At the optB88-vdW level, a 2D slab of BiSbSeTe2 (R3m, #160) (1 layer thick) shows an electron affinity of 4.66 eV.
According to r2SCAN, the (110) surface of HgTe (F-43m) (14.0 Å film) has an ionization energy of 5.07 eV. Measurements on HgTe (F-43m) find an ionisation energy of 5.5 eV (photoelectric threshold).
At the PBEsol level, niobia (Pmmn, #59) shows an energy of formation of -2.70 eV/atom. In experiments on Nb2O5 (phase not stated), the formation enthalpy is -1940 kJ/mol (298 K).
According to PBE, platinum has a lattice constant a of 3.966 Å, a density of 20.77 g/cm³, a mean distance to the nearest neighbour of 2.804 Å and a shortest distance between two atoms of 2.804 Å. Experimentally, it has a = 3.923 Å (face-centered cubic) and a density of 21.5 g/cm³ (fc cubic, 293 K).